Computed values

Task: estimate the HSE12s result for Na₃TaSe₃Te (Cmc2₁).
Answer: calculated band gap 1.91 eV

Task: estimate the rVV10 result for Zr2HfS2Se4 (P3m1) (+1.5% biaxial strain in the (0001) plane, other dimensions held).
Answer: calculated band gap 0.50 eV

Task: estimate the B1WC result for C2H5O3Re (P21/c) (at 4.5 GPa).
Answer: calculated band gap 4.72 eV

Q: What does LDA give for an ultrathin sheet of MgCl₂ (biaxially strained in plane by -0.5%)?
A: The calculated band gap is 6.06 eV.

Task: estimate the SG4 result for Cs₄TlSb₃ (Pmm2).
Answer: calculated band gap 0.00 eV

Task: estimate the B3LYP result for Sn2SeTe (Cm) (-1% uniaxial strain along [100]).
Answer: calculated band gap 1.28 eV

Q: What does r²SCAN give for TaSnS₃Se (Pm)?
A: The calculated band gap is 0.00 eV.

Task: estimate the HSE06+D3(BJ) result for C₇H₁₀O₅ (P2₁) (pressurized to 1 GPa).
Answer: calculated band gap 6.22 eV

Task: estimate the r²SCAN result for La₅ScAs₆ (C2/m).
Answer: calculated band gap 0.00 eV

Q: What does HSE06 give for NpCu4Al8 (I4/mmm) (+4.5% biaxial strain in the (001) plane)?
A: The calculated band gap is 0.00 eV.

Task: estimate the r²SCAN+D3(BJ) result for HfSn₂S₆ (C2/m) (cell parameters taken from HfSn₂Se₆).
Answer: calculated band gap 1.00 eV

Q: What does N12 give for PdPt2NiGe2 (P3m1) (at 1.5 GPa)?
A: The calculated band gap is 0.00 eV.

Q: What does HSEsol give for Al₅P₂As₂Sb (R3m)?
A: The calculated band gap is 0.88 eV.

Task: estimate the SG4 result for La₇YO₁₂ (Pm).
Answer: calculated band gap 2.27 eV

Task: estimate the HSE06+D3(BJ) result for C₁₈Br₆ (Fdd2) (pressurized to 4.5 GPa).
Answer: calculated band gap 1.72 eV

Task: estimate the HSE06 result for ScBi2SeS3Cl (Cm) (+1.5% biaxial strain in the (001) plane, other dimensions held).
Answer: calculated band gap 2.52 eV